CsKYb$_{2}$P$_{2}$ (space group P4mm, #99) was studied in r2SCAN+rVV10, where its electron occupation of the 5p subshell per cesium atom equals 5.9, its DOS-weighted average of E − E$_{VBM}$ over occupied Cs 5p states equals -10.79 eV, its electron occupation of the 3p subshell per potassium atom equals 6.0, its DOS-weighted average of E − E$_{VBM}$ over occupied K 3p states equals -16.45 eV, its electron occupation of the 5d subshell per ytterbium atom equals 1.6 and its electron occupation of the 4f subshell per ytterbium atom equals 13.8.
La$_{6}$Al$_{7}$ (space group R$\bar{3}$m, #166) was studied in r²SCAN, where its plasma frequency ω$_{p}$ equals 2.53 eV, its Fermi velocity v$_{F}$ (rms) equals 3.34 ×10⁵ m/s, its ρ·λ equals 28.9 ×10⁻¹⁶ Ω m², its minimum unscreened plasma frequency equals 2.15 eV, its largest principal plasma frequency equals 2.69 eV and its resistivity–mean free path product along the best axis equals 25.9 ×10⁻¹⁶ Ω m².